Calculated properties

When MgHgSe2 [Pna2_1, No. 33] is calculated with r²SCAN+rVV10, the energy above the convex hull is 37 meV atom⁻¹, the cohesive energy (E_coh) is 2.82 eV per atom, the calculated density is 5.79 g/cm³ and the formation energy per atom including spin-orbit coupling is -0.831 eV per atom. We ran r²SCAN on NbAlB [Cmcm] and found that its enthalpy of formation is -0.6 eV per atom. We ran r²SCAN on Y2Ir4CuP3 [P-4m2, No. 115] and found that its R(450 nm) is 49 %, its R(550 nm) is 49 %, its R(633 nm) is 47 % and its R(650 nm) is 47 %. When Sc7Ag2Te2 [Imm2] is calculated with r²SCAN, the density of states at the Fermi level is 0.76 per eV per atom. We ran r²SCAN+rVV10 on Sb2TeS5 [Cmcm, No. 63] and found that its average Bader volume of Sb is 23.4 Å3, its average Bader volume of Te is 22.2 Å3 and its average Bader volume of S is 29.9 Å3. We ran r²SCAN+U on Ti3NbO8 [P2/m, No. 10] and found that its single-crystal elastic constant C44 is 109 GPa, its single-crystal elastic constant C55 is 211 GPa, its single-crystal elastic constant C66 is 115 GPa, its single-crystal elastic constant C15 is -0.1 GPa, its single-crystal elastic constant C25 is -25.5 GPa and its single-crystal elastic constant C35 is 3.9 GPa. When TlVSbCl6 [P312, No. 149] is calculated with r²SCAN+U+rVV10, the magnetic moment per atom is 0.0 μB per atom. When Hf5VRu4 [P4/mmm, No. 123] is calculated with r²SCAN, the distance between the nearest hafnium and ruthenium atoms is 2.79 Å and the distance between the nearest hafnium and vanadium atoms is 2.87 Å.